Calculated properties

[rev-vdW-DF2] solid Ni(C12H28NP2Te)2 (C12H28NP2Te has SMILES CC(C)P(N=P([Te-])(C(C)C)C(C)C)C(C)C), molecular crystal, space group P-1, 1 formula unit per primitive cell: Ni-Te bond length (avg.) = 2.494 Å, Ni-P bond length (avg.) = 2.245 Å, minimum intermolecular H–H distance = 2.18 Å, shortest non-bonded C...H distance between molecules = 2.84 Å, minimum intermolecular C–C distance = 3.49 Å